We ran r2SCAN ΔSCF on r2SCAN+rVV10 geometries on a surface O atom (bonded to 3 Al, and to Hf of the adsorbate; 1.9 Å below the adsorbate-free surface's top heavy atom) beside intact adsorbed Hf(OiPr)4 on amorphous Al2O3 with 7.2 OH per nm² (coverage 0.45 per nm²) (remark: its lab check passed, but had no case like this; one small patch, and a learned potential made the glass; the surface is metastable, as it has a lower form) and found that its O 1s core-level binding energy (CLBE, from the surface's pre-adsorption vacuum level, aligned to one measured peak) is 535.74 eV, its O 1s relative binding energy (substrate line set to zero) is -0.29 eV, its initial-state contribution to the O 1s core-level shift relative to the substrate peak is -0.33 eV and its relaxation contribution to the O 1s chemical shift with respect to the substrate peak is 0.04 eV.
When an O atom (in Cl3HMoO; bonded to H and Mo, and to Hf of the surface) of the adsorbed product of the step O-MoCl4* + H2O → O-MoCl3(OH)* + HCl (earlier: MoCl5 binds at O-H and loses Cl as HCl) on hydroxylated monoclinic HfO2(-111) surface (2.3 terminal OH/nm², 2.3 bridging OH/nm²) (adsorbed at an areal density of 0.76/nm²) is calculated with r2SCAN ΔSCF on r2SCAN+rVV10 geometries (remark: its lab check passed, but had no case like this; the product may have lower forms), the O 1s core-level binding energy (CLBE, from the surface's pre-adsorption vacuum level, aligned to one measured peak) is 536.85 eV, the O 1s relative binding energy (substrate line set to zero) is 1.65 eV, the initial-state contribution to the O 1s core-level shift relative to the substrate peak is 0.72 eV and the relaxation contribution to the O 1s chemical shift with respect to the substrate peak is 0.93 eV.
When an O atom (in CH3AlClO3; bonded to H and O; accepting an H bond from O, donating an H bond to O) of the adsorbed product of the step O-AlMeCl* + O3 → O-AlCl(CH2-OOOH)* (earlier: AlMe2Cl monomer binds at O-H and loses Me as CH4) on SiO2(101) (α-cristobalite, single SiOH: 4.9 nm⁻²) (adsorbed at an areal density of 0.61/nm²) is calculated with HSE06 ΔSCF on r2SCAN+rVV10 geometries (remark: its lab check passed, but had no case like this; the product may have lower forms; less sure, as electrons probably drifted into a level that the hole pulls down), the O 1s core-level binding energy (CLBE, from the surface's pre-adsorption vacuum level, aligned to one measured peak) is 539.67 eV and the O 1s relative binding energy (substrate line set to zero) is 1.72 eV.
When a surface O atom (bonded to 2 Ti, and to Al of the adsorbate; level with the adsorbate-free surface's top heavy atom) beside intact adsorbed AlMe2Cl on bare anatase-phase TiO2 (101) substrate (adsorbed at an areal density of 0.86/nm²) is calculated with PBEsol ΔSCF on r2SCAN+rVV10 geometries (remark: its lab check passed, but had no case like this), the O 1s core-level binding energy (CLBE, from the surface's pre-adsorption vacuum level, aligned to one measured peak) is 536.10 eV and the O 1s relative binding energy (substrate line set to zero) is 0.43 eV.